Simulation summary

Crystal & Space group & System & Functional & Lowest q = 0 optical phonon frequency ν$_{opt}$ (minus sign if imaginary) [cm-1] \\
\hline
ZrHf$_2$SSe$_5$ & P3m1 & -1.5% uniaxial strain along [11-20] & r2SCAN+rVV10 & 18.00 \\
PbCu$_2$O$_3$ & Cmmm & - & r²SCAN & -122.7 \\